DFT results

r²SCAN predicts that Zn₂PbTe₄ [Fmm2, #42] has a density of states N(E) averaged over approximately E_F ± 0.4 eV of 0.275 states/eV per atom.
HSE12 gives Sc9SbGe6 [P1] (middle pair) a density of states N(E) averaged over approximately E_F ± 0.4 eV of 0.376 states/eV per atom.
r²SCAN gives the Pt_Fe defect (site 4 of 4) in Fe₇Co₅Ni₂ [P4/mmm, #123] (14.3% Pt) a density of states N(E) averaged over approximately E_F ± 0.4 eV of 0.479 states/eV per atom, an electron spin polarization in an energy window around E_F of -41.70 %, a M_tot per cell of 28.8 μB and a largest local spin magnetic moment μ_spin of 3.117 μB.
r²SCAN gives Ga substituting for B (6-fold site) in Nb7Ru6B8 [P6/m] (1 in 16) a density of states N(E) averaged over approximately E_F ± 0.4 eV of 0.418 states/eV per atom.
HSE06 predicts that the Pt_Fe defect (site 2 of 2) in Mn₃Fe₄ [R3, #146] (1 in 20) has a density of states N(E) averaged over approximately E_F ± 0.4 eV of 0.357 states/eV per atom, an electron spin polarization in an energy window around E_F of -25.12 %, a M_tot per cell of 119 μB and a largest local spin magnetic moment μ_spin of 4.148 μB.
N12 predicts that ZrPt₈ [I4/mmm, #139] has a density of states N(E) averaged over approximately E_F ± 0.4 eV of 0.871 states/eV per atom.
HSEsol gives the Y_Nb defect in NbAu₂ [P6/mmm, #191] (1 in 9) a density of states N(E) averaged over approximately E_F ± 0.4 eV of 0.240 states/eV per atom.
r²SCAN gives the neutral As_P defect in CaNi₄AsP₂ [P4/mmm, #123] (32-atom cell) a density of states N(E) averaged over approximately E_F ± 0.4 eV of 0.602 states/eV per atom.